tetragonal ordered CdS0.5Te0.5 (P-4m2, #115), biaxially strained by +1.5% in the (110) plane, cell otherwise fixed by Stillinger-Weber (force field) → lowest optical phonon at the zone centre (negative if imaginary) 99.80 cm⁻¹
LiFeP (P4/nmm), +3% uniaxial strain along [001] by r²SCAN → lowest optical phonon at the zone centre (negative if imaginary) 242.2 cm⁻¹
trigonal ordered Sn0.25Si0.25Ge0.5 (P3m1, #156), uniaxial strain ∥ [11-20]: -1.2% by PET-MAD-S 1.6+D3(BJ) (machine-learned potential) → lowest optical phonon at the zone centre (negative if imaginary) 41.52 cm⁻¹
orthorhombic aluminum niobate (Cmmm, #65), +1% isotropic strain within the (001) plane by GGA-PBE → lowest optical phonon at the zone centre (negative if imaginary) -89.55 cm⁻¹, mean electronic relative permittivity 5.176, long-wavelength refractive index (mean over directions) 2.275
InBiPBr, sheet, +2% biaxial strain in its plane by MS2 → lowest optical phonon at the zone centre (negative if imaginary) 58.75 cm⁻¹
MgZn3O4 (Pmm2), -3% biaxial strain in the (001) plane by BLYP → lowest optical phonon at the zone centre (negative if imaginary) 87.44 cm⁻¹
trigonal Zn3SSeTe (P3m1, #156) by GGA-PBE → lowest optical phonon at the zone centre (negative if imaginary) 38.61 cm⁻¹
Hf2CuZnSi4 (P-4m2) by PET-OMAD-S (machine-learned potential) → lowest optical phonon at the zone centre (negative if imaginary) 99.27 cm⁻¹
TaVS5 (I4mm) by PET-MAD-S 1.6 (machine-learned potential) → lowest optical phonon at the zone centre (negative if imaginary) -88.28 cm⁻¹
rhombohedral Al3NO3 (R-3m, #166), uniaxial strain ∥ [0001]: +2% by GGA-PBEsol → lowest optical phonon at the zone centre (negative if imaginary) 210.8 cm⁻¹, mean electronic relative permittivity 3.670
Mo3WS8 (Pmm2) by GFN1-xTB (tight binding) (remark: doubtful: it relaxed to a cell whose proportions differ from the given one's by over 8%) → lowest optical phonon at the zone centre (negative if imaginary) 21.58 cm⁻¹
Ba2HfZrO6 (P4/mmm), at 1.5 GPa by GGA-PBEsol → lowest optical phonon at the zone centre (negative if imaginary) 82.62 cm⁻¹, mean electronic relative permittivity 4.831, long-wavelength refractive index (mean over directions) 2.198, birefringence (extraordinary less ordinary index) -0.001
Si2N2O (Cmc21), -3% biaxial strain in the (010) plane, other dimensions held by r²SCAN → lowest optical phonon at the zone centre (negative if imaginary) 212.2 cm⁻¹
trigonal ordered In0.75Al0.25Bi (P3m1, #156) by RPBE → lowest optical phonon at the zone centre (negative if imaginary) 19.12 cm⁻¹
trigonal Pb2CdSeTe2 (P-3m1, #164) by PET-OMat-S (machine-learned potential) → lowest optical phonon at the zone centre (negative if imaginary) 33.34 cm⁻¹
wurtzite AlP (P63mc) by GGA-PBE → lowest optical phonon at the zone centre (negative if imaginary) 105.3 cm⁻¹, mean electronic relative permittivity 8.201; vs expt.: AlP (zinc-blende, F-43m): electronic permittivity 7.5
trigonal ordered Ge0.125Si0.875C (P3m1, #156) by GFN1-xTB (tight binding) → lowest optical phonon at the zone centre (negative if imaginary) 83.06 cm⁻¹
cubic ordered Ba0.5Sr0.5HfO3 (Fm-3m, #225) by GGA-PBEsol → lowest optical phonon at the zone centre (negative if imaginary) -137.1 cm⁻¹
orthorhombic MoZr2TiSi8 (Amm2, #38) by PET-OMAD-S (machine-learned potential) → lowest optical phonon at the zone centre (negative if imaginary) 119.2 cm⁻¹
rhombohedral ordered Hg0.5Zn0.5Se0.5Te0.5 (R3m, #160) by MACE-MPA-0 (machine-learned potential) → lowest optical phonon at the zone centre (negative if imaginary) 32.46 cm⁻¹
orthorhombic CoPdPt2Ni4 (Pmmm, #47) by EAM (force field) → lowest optical phonon at the zone centre (negative if imaginary) 89.01 cm⁻¹
tungsten disulfide, freestanding sheet, εxx = +4.5%, other strain components zero, x ∥ shortest lattice vector by GFN1-xTB (tight binding) → lowest optical phonon at the zone centre (negative if imaginary) 293.7 cm⁻¹
SiGe (P-3m1), -3% uniaxial strain along [0001] by Tersoff (force field) → lowest optical phonon at the zone centre (negative if imaginary) 80.43 cm⁻¹
alpha-boron, uniaxial strain ∥ [1-100]: +0.75% by GGA-PBEsol → lowest optical phonon at the zone centre (negative if imaginary) 488.5 cm⁻¹
orthorhombic sodium tantalate (Pnma, #62), uniaxial strain ∥ [001]: +2% by GGA-PBE (remark: doubtful) → lowest optical phonon at the zone centre (negative if imaginary) -51.34 cm⁻¹
YGa3InN5 (Imm2) by MACE-MPA-0 (machine-learned potential) → lowest optical phonon at the zone centre (negative if imaginary) -275.5 cm⁻¹
C (Fmmm), +1% uniaxial strain along [100] by GFN1-xTB (tight binding) → lowest optical phonon at the zone centre (negative if imaginary) 767.8 cm⁻¹
tetragonal MnCo7 (P4/mmm, #123) by PET-OMat-S (machine-learned potential) → lowest optical phonon at the zone centre (negative if imaginary) 140.8 cm⁻¹
L10 TiGa (P4/mmm, #123) by r²SCAN → lowest optical phonon at the zone centre (negative if imaginary) 199.8 cm⁻¹
vanadium disulfide, freestanding sheet by GGA-PBEsol → lowest optical phonon at the zone centre (negative if imaginary) 249.6 cm⁻¹
4H-ZnS (P63mc) by GGA-PBEsol → lowest optical phonon at the zone centre (negative if imaginary) 56.90 cm⁻¹
rutile TiO2 (P42/mnm), -1% uniaxial strain along [001] by GGA-PBEsol → lowest optical phonon at the zone centre (negative if imaginary) 96.66 cm⁻¹, mean electronic relative permittivity 7.893, long-wavelength refractive index (mean over directions) 2.809; vs expt.: unstrained TiO2 (rutile, P42/mnm): electronic permittivity 7.37 (weighted mean over directions), refractive index 2.616 (at 589 nm, lower of two principal indices)